Simulation summary

PBEsol predicts that CoRh4Si2 (space group #166) (uud spin arrangement) has a mean nearest-neighbour distance of 2.434 Å.
PBEsol predicts that MoPSb (space group #36) (-1.6% equibiaxial strain in (100)) has a cell volume per atom of 17 Å³/atom.
HSE06 gives HfAu8 (space group I4/mmm) a calculated energy gap of 0.0 eV.
PBEsol gives AlCd3ScO6 (space group #160) a hole eff. mass (directional harmonic avg.) of 3.356 m_0.
PBEsol predicts that AlGa4InN6 (space group #143) has an imaginary part of the refractive index at 193 nm of 1.421.
vdW-DF3-opt1 predicts that Hf2TaS2Se4 (space group #8) has a cell volume per atom of 22 Å³/atom.
BLYP predicts that Zn3Mg4O7 (space group #166) (R-3m-ordered, unlike-pair fraction 43%) has a calculated lowest direct bandgap of 2.593 eV.
r²SCAN+D3(BJ) gives silane (space group #15) (under an applied pressure of 2 GPa) an onset of the high-absorption region (α ≥ 10/μm) of 6.875 eV, a R at 589 nm of 7.792 %, a 589 nm refractive index of 1.774, an imaginary part of the refractive index at 589 nm of 0.000, a 193 nm refractive index of 2.438 and an imaginary part of the refractive index at 193 nm of 0.035.
r²SCAN-L gives ZrSn2O6 (space group P-31m) a calculated lowest direct bandgap of 3.399 eV.
HSE06 gives SnFe5 (space group #164) a total magnetic moment per atom of 2.3 Bohr magnetons per atom.
PET-OMat-S (machine-learned potential) gives Ta2HfSe4 (space group #12) an E_f of -0.9 eV/atom.
rev-vdW-DF2 predicts that Zn2STe (space group R3m) (remark: without LO-TO splitting) has a highest phonon wavenumber at q = 0 (without LO–TO splitting) of 290 cm^-1.
r2SCAN predicts that C20H14MnO10 (space group #2) (remark: doubtful) has a CBM effective mass of 2.81 m_0.
PBEsol+DMFT gives Co5Al (space group P4/mmm) a largest paramagnetic-state d-shell local moment at long times of 1.186 μB, a largest unscreened (instantaneous) d-shell local moment of 1.721 μB and a ratio of the quasiparticle effective mass to the band mass of 3.223.
PBEsol gives hexagonal zirconium ruthenium phosphide (+0.5% equibiaxial strain in (11-20)) a cell volume per atom of 15 Å³/atom.
PBEsol predicts that GaCuTiMg (space group #47) has a cell volume per atom of 15 Å³/atom.